BeAu2SiTe4 [I-4]; PBEsol (remark: doubtful: the gap is so narrow that the bands may be inverted); orientationally averaged effective hole mass (harmonic average) 0.070 m_e
ordered GeS$_{0.25}$Se$_{0.25}$Te$_{0.5}$ [R3m]; rev-vdW-DF2; orientationally averaged effective hole mass (harmonic average) 0.307 m_e; G$_{VRH}$ 21.94 GPa; Hill-averaged Young's modulus 55.21 GPa; elastic modulus C$_{11}$ 92.37 GPa; elastic modulus C$_{12}$ 25.35 GPa
Na$_{4}$H$_{2}$O$_{2}$BrCl [Pm]; PBEsol+D3 (remark: doubtful); orientationally averaged effective hole mass (harmonic average) 1.191 m_e
Sn$_{6}$SiS$_{2}$O$_{6}$ [R3m]; r2SCAN+rVV10; orientationally averaged effective hole mass (harmonic average) 1.224 m_e; maximum zone-centre phonon frequency ω$_{max}$ of the modelled cell 873.8 cm^-1
ordered AlP$_{0.25}$As$_{0.5}$Sb$_{0.25}$ [I$\bar{4}$]; PBEsol; orientationally averaged effective hole mass (harmonic average) 0.247 m_e; G$_{VRH}$ 37.61 GPa; Hill-averaged Young's modulus 95.67 GPa; elastic modulus C$_{11}$ 104.4 GPa; elastic modulus C$_{12}$ 52.65 GPa
ordered KTaSe$_{0.5}$S$_{1.5}$ [P3m1]; SCAN+rVV10; orientationally averaged effective hole mass (harmonic average) 0.483 m_e
ordered Rb$_{0.5}$Cs$_{0.5}$ZnAs$_{0.5}$P$_{0.5}$ [C2/m]; PBEsol; orientationally averaged effective hole mass (harmonic average) 0.136 m_e; G$_{VRH}$ 24.73 GPa; Hill-averaged Young's modulus 60.43 GPa; maximum zone-centre phonon frequency ω$_{max}$ of the modelled cell 320.4 cm^-1; energy relative to the composition-weighted average of RbCsZn$_{2}$P$_{2}$ and RbCsZn$_{2}$As$_{2}$ in their P$\bar{3}$m1 forms 1.865 meV atom⁻¹; ν (Hill average) 0.222
IrAlF$_{6}$ [R$\bar{3}$]; HSE06 (remark: doubtful); orientationally averaged effective hole mass (harmonic average) 6.468 m_e
LiGaSSe [I2$_{1}$2$_{1}$2$_{1}$]; PBEsol; orientationally averaged effective hole mass (harmonic average) 0.511 m_e; G$_{VRH}$ 19.53 GPa; Hill-averaged Young's modulus 50.80 GPa; maximum zone-centre phonon frequency ω$_{max}$ of the modelled cell 371.9 cm^-1; ν (Hill average) 0.300; polycrystalline longitudinal sound velocity 4.322 km/s
K$_{3}$RbZnAs$_{2}$ [R3m]; MN15-L; orientationally averaged effective hole mass (harmonic average) 2.037 m_e
Ca$_{2}$SCl$_{2}$ [P$\bar{3}$m1]; rVV10 (remark: doubtful); orientationally averaged effective hole mass (harmonic average) 0.979 m_e
Ba$_{2}$AlBiO$_{6}$ [Fm$\bar{3}$m]; HSE06 (remark: doubtful); orientationally averaged effective hole mass (harmonic average) 0.973 m_e